According to PBEsol0, cubic germanium(II) telluride in Fm-3m has a calculated smallest direct gap of 0.923 eV.

At the DSH level, MgCdZn2Se4 in R3m (on the lattice of MgCdZn2S4) shows a calculated smallest direct gap of 3.147 eV.

According to TASK, tetragonal Mn2GeTe4 in I-42m has a calculated smallest direct gap of 1.286 eV.

At the hybrid DFT (HSE06) level, zinc-blende ZnS in F-43m shows a calculated smallest direct gap of 3.297 eV. Experimentally, ZnS (F-43m) has a band gap of 3.7 eV (zinc blende).